optB88-vdW//rev-vdW-DF2 predicts that Ni(CO)4* dissociation to Ni(CO)3* and CO* on Si-precovered, Si-terminated NiSi2(111) (15.6 added atoms/nm²) (1.15 nm² cell) (remark: the same calculation in rev-vdW-DF2 missed its lab check on clean surfaces' barriers; it binds differently on the clean surface) has a ΔEa,app (covered − clean), with gas-phase reference states of 0.22 eV.
RPBE//rev-vdW-DF2 predicts that CH3OH* decomposition into CH3* and OH* on the Rh(211) surface carrying 1.7 acac groups per nm² (1.78 nm² cell, acac: acetylacetonate) (remark: the clean surface's cell may differ in width) has a ΔEa,app (covered − clean), with gas-phase reference states of 0.03 eV.
rev-vdW-DF2 predicts that the splitting of surface-bound Si3H8 into surface-bound SiH3SiH2SiH2 and H on the Co/Si-terminated (100) face of CoSi already carrying 8.5 adsorbed chlorine atoms per square nanometer (1.17 nm² cell) (remark: this method missed its lab check on clean surfaces' barriers; the surface itself rearranges; the layer rearranges into a higher form than its reference, and a lower one may exist; it binds differently on the clean surface; the clean surface's value is doubtful) has a ΔEa,app (covered − clean), with gas-phase reference states of 3.79 eV.
r²SCAN+rVV10//rev-vdW-DF2 predicts that the reaction Al(CH3)2Cl* → Al(CH3)2* + Cl* on Al-terminated γ-TiAl(110) precovered with 4.4 N(CH3)2 per nm² (1.37 nm² cell) (remark: the same calculation in rev-vdW-DF2 missed its lab check on clean surfaces' barriers; the saddle has no imaginary mode on a rigid slab; the layer rearranges into a higher form than its reference, and a lower one may exist; the slab's lower magnetic state isn't used; it binds differently on the clean surface) has a ΔEa,app (covered − clean), with gas-phase reference states of 1.43 eV.
rev-vdW-DF2 gives the reaction Co(acac)2* → Co(CH3C(O)CHC(CH2)O)(acac)* + H* on Si-terminated CoSi2(111) precovered with 4.0 CH3 per nm² (1.49 nm² cell, acac: acetylacetonate) (remark: this method missed its lab check on clean surfaces' barriers; the surface itself rearranges; it binds differently on the clean surface) a ΔEa,app (covered − clean), with gas-phase reference states of 0.43 eV.
optB88-vdW//rev-vdW-DF2 gives MoF* dissociation to Mo* + F* on F-precovered (5.9 nm⁻²) Si-terminated Mo3Si(110) (1.35 nm² cell) (remark: the same calculation in rev-vdW-DF2 missed its lab check on clean surfaces' barriers; the barrier may be too high, as the path starts above the reactants' lowest state; the layer rearranges into a higher form than its reference, and a lower one may exist) a ΔEa,app (covered − clean), with gas-phase reference states of 0.78 eV.
RPBE//rev-vdW-DF2 gives the reaction Ir(MeCp)(cod)* + O* → Ir(cyclo[C(CH2)CHCHCHCH])(cod)* + OH* on Ir(111) precovered with 7.4 O per nm² (1.61 nm² cell, cod: 1,5-cyclooctadiene) (remark: the barrier may be too high, as the path starts above the reactants' lowest state; it binds differently on the clean surface; the clean surface's cell may differ in width) a ΔEa,app (covered − clean), with gas-phase reference states of -0.09 eV.
optB88-vdW//rev-vdW-DF2 gives the reaction Ru(C2H5)Cp(CO)2* → Ru(C2H5)(CO)2* + (Cp)* on Ru(10-15) precovered with 11.8 H per nm² (1.69 nm² cell) (remark: the same calculation in rev-vdW-DF2 missed its lab check on clean surfaces' barriers; the barrier may be too high, as the path starts above the reactants' lowest state; DFT didn't follow the whole path; it binds differently on the clean surface; the clean surface's value is doubtful) a ΔEa,app (covered − clean), with gas-phase reference states of 1.93 eV.
rev-vdW-DF2 gives the reaction ScCp2Cl* → ScCpCl* + (Cp)* on Al/Sc-terminated Al3Sc(111) precovered with 6.9 CH3 per nm² (2.03 nm² cell) (remark: this method missed its lab check on clean surfaces' barriers; the barrier may be far too high, as the path may not begin at the reactant's lowest pose; DFT didn't follow the whole path; it binds differently on the clean surface; the clean surface's value is doubtful) a ΔEa,app (covered − clean), with gas-phase reference states of 2.18 eV.
rev-vdW-DF2 gives the elementary step AlH3(N(CH3)3)(ads) → AlH3(ads) + N(CH3)3(ads) on Mo(110) bearing an O precoverage of 10.7 nm⁻² (1.12 nm² cell) (remark: this method missed its lab check on clean surfaces' barriers; the layer has a lower arrangement that the search missed; the layer rearranges into a higher form than its reference, and a lower one may exist; the clean surface was searched harder than the layer; only an estimate, as no saddle converged; further bonds break past the saddle) a ΔEa,app (covered − clean), with gas-phase reference states of 0.69 eV.
RPBE//rev-vdW-DF2 predicts that the reaction Ni(EtCp)2* → Ni(cyclo[C(CHCH3)CHCHCHCH])(EtCp)* + H* on Ni/Si-terminated NiSi(111) precovered with 1.3 (EtCp) per nm² (1.54 nm² cell) (remark: the clean surface's cell may differ in width) has a ΔEa,app (covered − clean), with gas-phase reference states of 0.31 eV.
RPBE//rev-vdW-DF2 predicts that Al(C2H5)3* dissociation to Al(C2H5)2* and C2H5* on the Al-terminated Al3Ta(110) surface at a precoverage of 5.0 I nm⁻² (1.4 nm² cell) (remark: the saddle has no imaginary mode on a rigid slab; it binds differently on the clean surface; the clean surface's value is doubtful) has a ΔEa,app (covered − clean), with gas-phase reference states of 1.12 eV.
optB88-vdW//rev-vdW-DF2 predicts that the reaction SiHCl3* → SiHCl2* + Cl* on Si-terminated PtSi(011) (axes b < a < c) precovered with 6.3 Cl per nm² (1.58 nm² cell) (remark: the same calculation in rev-vdW-DF2 missed its lab check on clean surfaces' barriers; the barrier may be too high, as the path starts above the reactants' lowest state; the surface itself rearranges; the clean surface's value is doubtful; it binds differently on the clean surface) has a ΔEa,app (covered − clean), with gas-phase reference states of 1.90 eV.
r²SCAN+rVV10//rev-vdW-DF2 gives SiH2Cl2(ads) → SiH2Cl(ads) + Cl(ads) over O-precovered (12.3 per nm²) Ru/Si-terminated RuSi(110) of the CsCl type (0.97 nm² cell) (remark: the same calculation in rev-vdW-DF2 missed its lab check on clean surfaces' barriers; the layer has a lower arrangement that the search missed; the surface itself rearranges; the layer rearranges into a higher form than its reference, and a lower one may exist; the search may have missed a lower arrangement of the layer; may include a further rebuilding of the surface; only an estimate, as no saddle converged; it binds differently on the clean surface) a ΔEa,app (covered − clean), with gas-phase reference states of 2.34 eV.
r²SCAN+rVV10//rev-vdW-DF2 predicts that the reaction Al(C2H5)3* → Al(C2H5)2* + C2H5* on Al/Rh-terminated RhAl(110) precovered with 5.9 Cl per nm² (1.01 nm² cell) (remark: the same calculation in rev-vdW-DF2 missed its lab check on clean surfaces' barriers; the saddle has no imaginary mode on a rigid slab; the layer rearranges into a higher form than its reference, and a lower one may exist; it binds differently on the clean surface) has a ΔEa,app (covered − clean), with gas-phase reference states of 1.09 eV.
optB88-vdW//rev-vdW-DF2 gives the reaction AlH(CH3)2* → AlH(CH3)* + CH3* on Al-terminated θ-CuAl2(001) precovered with 2.2 dmap per nm² (1.83 nm² cell, dmap: 1-dimethylamino-2-propoxide) (remark: the same calculation in rev-vdW-DF2 missed its lab check on clean surfaces' barriers; the surface itself rearranges; the layer rearranges into a higher form than its reference, and a lower one may exist; it binds differently on the clean surface; the clean surface's cell may differ in width) a ΔEa,app (covered − clean), with gas-phase reference states of 0.74 eV.
rev-vdW-DF2 predicts that the reaction Mo(N(CH3)2)4* → Mo(CH3NCH2)(N(CH3)2)3* + H* on Si-terminated tetragonal MoSi2(112) precovered with 4.8 H per nm² (1.65 nm² cell) (remark: this method missed its lab check on clean surfaces' barriers; the surface itself rearranges; the clean surface was searched harder than the layer; the clean surface's value is doubtful) has a ΔEa,app (covered − clean), with gas-phase reference states of -0.29 eV.
rev-vdW-DF2 predicts that the elementary step WCl6(ads) + H(ads) → WCl5(ads) + HCl(ads) on tetragonal WSi2(112) (Si termination) precovered with 7.2 H nm⁻² (1.24 nm² cell) (remark: this method missed its lab check on clean surfaces' barriers; the layer rearranges into a higher form than its reference, and a lower one may exist; the clean surface's value is doubtful) has a ΔEa,app (covered − clean), with gas-phase reference states of 1.39 eV.
optB88-vdW//rev-vdW-DF2 predicts that the surface reaction of adsorbed TiF4 with adsorbed H, giving adsorbed TiF3 and HF, on Si-terminated C54-TiSi2(111) carrying 17.6 pre-adsorbed H per nm² (1.36 nm² cell) (remark: the same calculation in rev-vdW-DF2 missed its lab check on clean surfaces' barriers; the layer has a lower arrangement that the search missed; the barrier may be too high, as the path starts above the reactants' lowest state; the surface itself rearranges; the layer rearranges into a higher form than its reference, and a lower one may exist; the search may have missed a lower arrangement of the layer; may include a further rebuilding of the surface; a lower path, on which other bonds change too, may exist; the clean surface's value is doubtful; the barrier may be too low, as DFT didn't follow the whole path; it binds differently on the clean surface) has a ΔEa,app (covered − clean), with gas-phase reference states of 1.43 eV.
RPBE//rev-vdW-DF2 predicts that SiH2Cl2(ads) → SiHCl2(ads) + H(ads) on Si-terminated TaSi2(10-12), N(CH3)2-precovered at 3.9 nm⁻² (1.53 nm² cell) (remark: the layer rearranges into a higher form than its reference, and a lower one may exist; getting through the layer probably has a higher barrier; it binds differently on the clean surface) has a ΔEa,app (covered − clean), with gas-phase reference states of 1.15 eV.
RPBE//rev-vdW-DF2 gives the surface reaction H2* + Cl* ⟶ HCl* + H* over mixed Al–Co-terminated CoAl(110) with 7.7 nm⁻² of preadsorbed Cl (0.91 nm² cell) (remark: DFT didn't follow the whole path; the clean surface's value is doubtful; it binds differently on the clean surface) a ΔEa,app (covered − clean), with gas-phase reference states of 0.29 eV.
optB88-vdW//rev-vdW-DF2 predicts that TiBr4(ads) → TiBr3(ads) + Br(ads) on Al-terminated Al3Ti(110), CH3-precovered at 7.1 nm⁻² (1.4 nm² cell) (remark: the same calculation in rev-vdW-DF2 missed its lab check on clean surfaces' barriers; the layer has a lower arrangement that the search missed; the search may have missed a lower arrangement of the layer; the layer is metastable; getting through the layer probably has a higher barrier; it binds differently on the clean surface; the clean surface's value is doubtful) has a ΔEa,app (covered − clean), with gas-phase reference states of 2.89 eV.
rev-vdW-DF2 predicts that the reaction Ru(dmbd)(CO)3* → Ru(CH3C(CH2)C(CH2)CH2)(CO)3* + H* on Al-terminated RuAl(100) precovered with 4.3 C2H5 per nm² (1.61 nm² cell, dmbd: 2,3-dimethylbutadiene) (remark: this method missed its lab check on clean surfaces' barriers; it binds differently on the clean surface) has a ΔEa,app (covered − clean), with gas-phase reference states of 1.76 eV.
r²SCAN+rVV10//rev-vdW-DF2 predicts that SiHCl3(ads) → SiCl3(ads) + H(ads) on Ni-terminated δ-Ni2Si(100) (axes b < a < c), Si-precovered at 13.4 nm⁻² (1.05 nm² cell) (remark: the same calculation in rev-vdW-DF2 missed its lab check on clean surfaces' barriers; the surface itself rearranges; it binds differently on the clean surface) has a ΔEa,app (covered − clean), with gas-phase reference states of 1.79 eV.